We ran rev-vdW-DF2 on AgAuBr4 (C2/c, no. 15) and found that its density is 6.15 g/cm³ and its energy above competing phases is -30 meV/atom. We ran r2SCAN+U on NiTiO2F2 (I41md, no. 109) and found that its density is 4.51 g/cm³. When YScSe3 (Pnma, no. 62) is calculated with r2SCAN+rVV10, the density is 5.48 g/cm³, the energy above competing phases is 43 meV/atom and the cohesive energy is 5.37 eV/atom. When Cs3SrTlPb3 (P21/m, no. 11) is calculated with r2SCAN meta-GGA, the density is 5.68 g/cm³, the energy above competing phases is 43 meV/atom and the cohesive energy is 2.19 eV/atom. We ran r2SCAN meta-GGA on CeNi5As3 (Cmcm, no. 63) and found that its density is 8.32 g/cm³ and its states at Fermi level is 0.81 per eV per atom. We ran DFT (PBE) on LiBeN (P63/mmc, no. 194) and found that its density is 2.11 g/cm³ and its cohesive energy is 4.37 eV/atom. When sodium gadolinium sulfide (NaGdS2) (R-3m, no. 166) is calculated with HSE06 hybrid DFT, the density is 4.34 g/cm³. When NiAg7O2 (R-3m, no. 166) is calculated with r2SCAN meta-GGA, the density is 9.44 g/cm³, the energy above competing phases is 9 meV/atom, the cohesive energy is 3.36 eV/atom and the states at Fermi level is 0.29 per eV per atom. We ran r2SCAN meta-GGA on LuCo4Au (F-43m, no. 216) and found that its density is 12.15 g/cm³, its energy above competing phases is 157 meV/atom, its cohesive energy is 4.60 eV/atom and its states at Fermi level is 0.91 per eV per atom. We ran DFT (PBE) on LaRhTe (F-43m, no. 216) and found that its density is 7.94 g/cm³ and its cohesive energy is 5.25 eV/atom. We ran r2SCAN meta-GGA on Th4N4Se3 (Amm2) and found that its density is 8.82 g/cm³, its energy above competing phases is 16 meV/atom and its cohesive energy is 6.62 eV/atom. When mercury(I) oxide (Hg2O) (P3121, no. 152) is calculated with r2SCAN+rVV10, the density is 12.36 g/cm³, the energy above competing phases is 8 meV/atom and the cohesive energy is 1.74 eV/atom. When Mn2CoGa (Imm2) is calculated with r2SCAN meta-GGA, the density is 7.56 g/cm³, the cohesive energy is 3.74 eV/atom and the states at Fermi level is 0.29 per eV per atom. When sulfur dibromide (SBr2) (Fdd2, no. 43) is calculated with r2SCAN+rVV10, the density is 3.37 g/cm³, the energy above competing phases is 136 meV/atom and the cohesive energy is 1.92 eV/atom. When PbF3 (P42/mcm) is calculated with r2SCAN meta-GGA, the density is 6.91 g/cm³ and the cohesive energy is 3.66 eV/atom. We ran r2SCAN meta-GGA on V2OsB2 (P4/mbm) and found that its density is 10.40 g/cm³, its energy above competing phases is 53 meV/atom, its cohesive energy is 6.65 eV/atom and its states at Fermi level is 0.64 per eV per atom. When Sr2CuAlO4 (Fmm2, no. 42) is calculated with r2SCAN+rVV10, the density is 4.61 g/cm³, the energy above competing phases is 193 meV/atom and the cohesive energy is 5.45 eV/atom. When NaIrSn3 (P3121, no. 152) is calculated with DFT (PBE), the density is 7.86 g/cm³, the cohesive energy is 3.74 eV/atom and the states at Fermi level is 0.33 per eV per atom. We ran r2SCAN meta-GGA on Cs2HgZnF6 (R-3m) and found that its density is 5.94 g/cm³, its energy above competing phases is 11 meV/atom and its cohesive energy is 3.35 eV/atom. When La2UN3 (Immm, no. 71) is calculated with r2SCAN meta-GGA, the density is 9.11 g/cm³, the energy above competing phases is 18 meV/atom, the cohesive energy is 6.19 eV/atom and the states at Fermi level is 0.51 per eV per atom. When MgPb5 (P63/mmc, no. 194) is calculated with r2SCAN meta-GGA, the density is 9.72 g/cm³, the energy above competing phases is 106 meV/atom, the cohesive energy is 2.57 eV/atom and the states at Fermi level is 0.44 per eV per atom. When Li5CSe2 (C2/m) is calculated with r2SCAN meta-GGA, the density is 2.61 g/cm³, the energy above competing phases is 9 meV/atom and the cohesive energy is 3.66 eV/atom. We ran r2SCAN+U on iron(II) oxide (FeO) (P21/c, no. 14) and found that its density is 5.79 g/cm³ and its energy above competing phases is 16 meV/atom. As measured, FeO (cubic, Fm-3m) has a density of 5700 kg/m³ (298 K). When TcCoB2 (Pnma, no. 62) is calculated with r2SCAN meta-GGA, the density is 8.36 g/cm³, the energy above competing phases is 110 meV/atom, the cohesive energy is 6.09 eV/atom and the states at Fermi level is 0.44 per eV per atom. When silver tetraiodozincate (Ag2ZnI4) (I-4, no. 82) is calculated with r2SCAN+rVV10, the density is 5.45 g/cm³, the energy above competing phases is 3 meV/atom and the cohesive energy is 2.41 eV/atom. When calcium peroxide (CaO2) (Cmce, no. 64) is calculated with r2SCAN meta-GGA, the density is 3.18 g/cm³ and the cohesive energy is 4.72 eV/atom. Experiment gives CaO2 (I4/mmm) a density of 3.23 g/cm³. When potassium calcium iodide (KCaI3) (Cmcm, no. 63) is calculated with r2SCAN meta-GGA, the density is 3.75 g/cm³, the energy above competing phases is -3 meV/atom and the cohesive energy is 3.15 eV/atom. Experimentally, it has a density of 3.81 g/cm³. We ran DFT (PBE) on LiPd2Tl (Fm-3m, no. 225) and found that its density is 10.52 g/cm³, its energy above competing phases is 31 meV/atom, its cohesive energy is 3.12 eV/atom and its states at Fermi level is 0.44 per eV per atom. When RbAuCl2 (I4/mcm) is calculated with r2SCAN+rVV10, the density is 5.10 g/cm³, the energy above competing phases is 37 meV/atom and the cohesive energy is 3.14 eV/atom. When Zr4P3 (R-3m, no. 166) is calculated with r2SCAN+rVV10, the density is 5.58 g/cm³, the energy above competing phases is 151 meV/atom, the cohesive energy is 6.24 eV/atom and the states at Fermi level is 0.44 per eV per atom. We ran r2SCAN meta-GGA on ThHfIr2 (P21/m, no. 11) and found that its density is 15.99 g/cm³, its energy above competing phases is 82 meV/atom, its cohesive energy is 7.63 eV/atom and its states at Fermi level is 0.65 per eV per atom. When PO2Br (P41, no. 76) is calculated with r2SCAN+rVV10, the density is 3.31 g/cm³, the energy above competing phases is 54 meV/atom and the cohesive energy is 4.25 eV/atom.